Calculated properties

* silicon on the indium site with added hydrogen near the interface of a-Al2O3 on a-In3GaZn2O8, 2.3 Å into the amorphous In3GaZn2O8 from interface 1: HSE06 (remark: one site in one model; shallow levels aren't counted; includes a wider rearrangement of the stack) Fermi-level-independent charge state in the band gap of amorphous In3GaZn2O8 2 e
* O vacancy near the amorphous HfO2/amorphous In3GaZn2O8 interface, 0.5 Å into the amorphous In3GaZn2O8 from interface 2: r2SCAN (remark: one site in one model; shallow levels aren't counted; the defect moves or rebonds away from this site; a lower structure may be missing) Fermi-level-independent charge state in the band gap of amorphous In3GaZn2O8 2 e